DFT results

Compound & Space group & System & Method & Result \\
\hline
Ru5CoAl6 & P4/mmm & - & LAK & density of states within about 0.4 eV of the Fermi level 0.653 states/eV per atom \\
AgMg3Zn2 & Amm2 & - & PBEsol & density of states within about 0.4 eV of the Fermi level 0.269 states/eV per atom; highest zone-centre vibration of the computed cell 297.1 cm⁻¹; energy of mixing from AgZn5 and AgMg5 in the P-62m structure -35.25 meV/atom \\
V3Mo3Al2C4 & P3m1 & - & WC & density of states within about 0.4 eV of the Fermi level 0.644 states/eV per atom \\
YSi & P21/m & - & r2SCAN & density of states within about 0.4 eV of the Fermi level 0.491 states/eV per atom \\
BaMn2As2O & P4/mmm & - & PBEsol & density of states within about 0.4 eV of the Fermi level 0.572 states/eV per atom; spin polarisation near the Fermi level -27.78 %; highest zone-centre vibration of the computed cell 438.5 cm⁻¹; largest spin moment on one atom 2.848 μB \\
Rh2CuAl9 & P-3m1 & - & PBEsol & density of states within about 0.4 eV of the Fermi level 0.429 states/eV per atom \\
Nb4VCrC2N4 & Cm & - & optB88-vdW & density of states within about 0.4 eV of the Fermi level 0.396 states/eV per atom \\
TaNbPt2Pd8 & C2/m & +1.5% uniaxial strain along [100] & vdW-DF-cx & density of states within about 0.4 eV of the Fermi level 0.640 states/eV per atom \\